First-principles data

Rb2TlPuCl6 in P21/c was studied in r2SCAN+rVV10, where its average electron effective mass equals 31.00 m_e. Within DFT (r2SCAN), orthorhombic H4 Na2 Zn1 in Pnma, orthorhombic is found to have an average electron effective mass of 0.63 m_e. AgMn2InSe4 in I-42m was studied in r2SCAN+rVV10, where its average electron effective mass equals 0.26 m_e. sillenite-type Bi₁₂SiO₂₀ was studied in DFT (r2SCAN), where its average electron effective mass equals 0.84 m_e. Experimentally, it has an electron mass of 14 m_e (photocarrier kinetic response). SrAg2SnBr6 in R-3 was studied in r2SCAN+rVV10, where its average electron effective mass equals 0.78 m_e. Within r2SCAN+rVV10, orthorhombic Bi2 Cs1 Na1 Pt1 in Cmcm, orthorhombic is found to have an average electron effective mass of 0.25 m_e. Within r2SCAN+rVV10, orthorhombic Cl7 K1 Pu2 in Cmmm, orthorhombic is found to have an average electron effective mass of 8.80 m_e. triclinic C₆H₂₆N₄O₁₀S₂ in P-1, triclinic was studied in r2SCAN+rVV10, where its average electron effective mass equals 1.40 m_e. Within r2SCAN+rVV10, monoclinic I4 Na1 Np1 in C2/m, monoclinic is found to have an average electron effective mass of 12.00 m_e. PbBi2S4 in Pnma was studied in r2SCAN+rVV10, where its average electron effective mass equals 0.28 m_e. orthorhombic Ba5 Br2 Ge2 in Cmce, orthorhombic was studied in r2SCAN+rVV10, where its average electron effective mass equals 0.25 m_e. Within DFT (r2SCAN), cubic Ag1 Eu1 H6 Ir1 in F-43m, cubic is found to have an average electron effective mass of 0.53 m_e. Within r2SCAN+rVV10, Ba2OSe in Cmc21 is found to have an average electron effective mass of 0.48 m_e. Within DFT (r2SCAN), cubic Al6 O12 Se1 Sr4 in I-43m, cubic is found to have an average electron effective mass of 0.42 m_e. Within r2SCAN+rVV10, Th(SO4)(TeO3) in P21/c is found to have an average electron effective mass of 6.40 m_e. Within r2SCAN+U, triclinic Ni2 O24 P6 Ti3 V1 in P1, triclinic is found to have an average electron effective mass of 38.00 m_e. KS6Br in P-1 was studied in r2SCAN+rVV10, where its average electron effective mass equals 1.20 m_e. ScGeSbO6 in P42nm was studied in DFT (r2SCAN), where its average electron effective mass equals 0.39 m_e. Within r2SCAN+rVV10, monoclinic C₁₃H₁₄Cl₂N₂Zn in P2₁/m, monoclinic is found to have an average electron effective mass of 1.90 m_e. Rb2LiGaSb2 in Ibam was studied in r2SCAN+rVV10, where its average electron effective mass equals 0.75 m_e. Within r2SCAN+rVV10, rhombohedral Br6 Cs1 K2 Tl1 in R3, rhombohedral is found to have an average electron effective mass of 1.80 m_e. Ra2PbO4 in I4/mmm was studied in DFT (r2SCAN), where its average electron effective mass equals 0.41 m_e. orthorhombic Cs1 P1 S4 Sn1 in Pnma, orthorhombic was studied in r2SCAN+rVV10, where its average electron effective mass equals 0.86 m_e. Within DFT (r2SCAN), monoclinic Ce1 Li2 Mg1 Se4 in P2/m, monoclinic is found to have an average electron effective mass of 35.00 m_e. Within r2SCAN+U, monoclinic Ca1 Fe1 La1 O6 V1 in Pc, monoclinic is found to have an average electron effective mass of 3.10 m_e. Within r2SCAN+rVV10, rhombohedral Cl1 Cs2 F1 in R-3m, rhombohedral is found to have an average electron effective mass of 0.43 m_e. Within r2SCAN+rVV10, trigonal Bi1 Br6 Rb1 Sr1 in P-31c, trigonal is found to have an average electron effective mass of 8.20 m_e. Within r2SCAN+rVV10, monoclinic Ag1 Au1 Cs4 Sb2 in C2/m, monoclinic is found to have an average electron effective mass of 0.47 m_e. trigonal Fe1 Hg1 O6 Pu1 in P-31c, trigonal was studied in r2SCAN+U, where its average electron effective mass equals 2.00 m_e. Within r2SCAN+rVV10, Rb4KTl3Br8 in R-3m is found to have an average electron effective mass of 0.53 m_e. orthorhombic Mg(N₃)₂·6H₂O in Fmmm, orthorhombic was studied in r2SCAN+rVV10, where its average electron effective mass equals 2.00 m_e. Within r2SCAN+rVV10, C24H22Cu2I2N4 in P-1 is found to have an average electron effective mass of 3.10 m_e.